First-principles data

Q: What does r2SCAN+rVV10 give for cubic lithium copper hafnium telluride LiCu3HfTe4 in P-43m, #215?
A: The magnetic moment is 0.00 μB per atom.

Q: What does r2SCAN give for LiNiSn2 in P-3m1?
A: The magnetic moment is 0.00 μB per atom.

Q: What does HSE06 give for CuAlSn2P4 in I-4?
A: The magnetic moment is 0.00 μB per atom.

Task: estimate the r2SCAN result for orthorhombic tantalum rhodium germanide TaRhGe in Pnma, #62.
Answer: magnetic moment 0.00 μB per atom

Task: estimate the r2SCAN+rVV10 result for trigonal barium mercury bromide Ba2HgBr6 in P31m, #157.
Answer: magnetic moment 0.00 μB per atom

Task: estimate the HSE06+D3 result for orthorhombic antimony(III) oxide in Pnma, #62.
Answer: magnetic moment 0.00 μB per atom

Task: estimate the rev-vdW-DF2 result for orthorhombic water in Cmc2_1, #36.
Answer: magnetic moment 0.00 μB per atom

Task: estimate the r2SCAN result for monoclinic lead platinum fluoride PbPtF8 in C2, #5.
Answer: magnetic moment 0.00 μB per atom

Task: estimate the r2SCAN+rVV10 result for Cs2Se3S2 in Cm.
Answer: magnetic moment 0.00 μB per atom

Task: estimate the r2SCAN result for hexagonal ordered CaMg1.5Zn0.5 in P6_3/mmc, #194.
Answer: magnetic moment 0.00 μB per atom

Q: What does r2SCAN+rVV10 give for orthorhombic Ag2AsOF5 in Imm2, #44?
A: The magnetic moment is 0.00 μB per atom.

Task: estimate the r2SCAN result for Ti4Tc in I4/m.
Answer: magnetic moment 0.00 μB per atom

Task: estimate the r2SCAN+rVV10 result for Bi2BrCl5 in C2.
Answer: magnetic moment 0.00 μB per atom

Task: estimate the optB86b-vdW result for orthorhombic potassium thallium copper chloride KTlCuCl3 in Cmcm, #63.
Answer: magnetic moment 0.00 μB per atom

Q: What does r2SCAN give for rhombohedral K3B6O10Br in R3m, #160?
A: The magnetic moment is 0.00 μB per atom.

Q: What does r2SCAN+D4 give for orthorhombic LuSeCl in Pbcn, #60?
A: The magnetic moment is 0.00 μB per atom.